DFT results

Q: What does r2SCAN give for orthorhombic C1 Fe7 Ta1 (Cmmm, #65)?
A: The maximum magnetic moment on an individual atom is 2.79 Bohr magnetons, the saturation magnetisation μ_0M_s is 1.82 T, the abs(P(EF)) is 15 % and the E(lowest non-FM order) − E(FM) is 116 meV per magnetic atom.

Task: estimate the r²SCAN+U+rVV10 result for Cu3Re2O10 (P-1).
Answer: net magnetization per magnetic atom after relaxation of the spin directions 0.00 Bohr magnetons